DFT results

r2SCAN predicts that NaCuIn2Te4 (I-4) has an atomic volume of 34.0 Å³/atom.